Computed values

At the HSE12 level, BaPt3 (R-3m) (remark: doubtful) shows a N(E) within ~0.2 eV of EF of 0.270 states/eV per atom and a ⟨vF⟩ of 8.823 10⁵ m/s.
At the DFT-PBEsol level, Zn2InPN4 (I-4) shows a Hill shear modulus of 83.94 GPa, a polycrystalline Young's modulus (Hill) of 217.4 GPa, an elastic modulus C11 of 247.1 GPa, an elastic modulus C12 of 131.3 GPa and an elastic modulus C13 of 145.2 GPa.
At the MACE-MPA-0 (machine-learned potential) level, LaIr2Zn2 (I4/mmm) shows an elastic modulus C44 of 2.83 GPa and a Poisson's ratio (Voigt–Reuss–Hill average) of 0.452.
According to DFT-PBEsol, Fe2Pt (Cmmm) has a calculated energy gap of 0.00 eV.